Computed values

SbO2H5Cl6 (space group C2/c, #15) / r²SCAN+D4 / ρ_calc 2.53 g cm⁻³ / energy above the convex hull of competing phases -10 meV per atom
potassium hexachlorotantalate(V) (space group I-4, #82) / hybrid DFT (HSE06) / theoretical VBM–CBM gap 3.95 eV
hexagonal tungsten monocarbide, non-spin-polarized / DFT (r2SCAN) / ΔHf -0.18 eV per atom [expt.: WC (hexagonal, P-6m2): formation enthalpy = -9.1 kcal/mol]
MgGeTeO6 (space group P312, #149) / DFT (r2SCAN) / ρ_calc 5.47 g cm⁻³ / energy above the convex hull of competing phases -2 meV per atom / cohesive energy (E_coh) 4.56 eV per atom